DFT results

With DFT-HSE06, we obtain for an O vacancy near the interface of Al2O3 on As-terminated In0.5Ga0.5As(001) (1.8 Å into the amorphous Al2O3 from interface 1, the upper As-terminated (001) face of In0.5Ga0.5As against Al2O3, at a site bonded to 4 Al) (remark: one site in one model; the carrier is trapped on other atoms nearby; this method missed its lab check) an isotropic hyperfine coupling constant A_iso of the 75As nucleus with the most spin density, charge state +1 of 139.9 MHz.

Calculations on near-interface As_In in a HfO2/InAs(001) stack with an In-terminated InAs surface ((2 As, 2 O)-coordinated site in InAs, d = 0.9 Å from interface 2, lower cation-terminated (001) face in contact with HfO2) with DFT-HSE06 (remark: one site in one model; this method missed its lab check) yield an isotropic hyperfine coupling constant A_iso of the 75As nucleus with the most spin density, charge state +1 of 560.6 MHz.